With DFT (LDA), we obtain for cubic PbZrO3 (Pm-3m) (remark: doubtful: it includes the strain energy of another functional's geometry) a formation energy of -2.72 eV/atom. With DFT-PBE, we obtain for DyNiAs (P63/mmc) a formation energy of -1.06 eV/atom.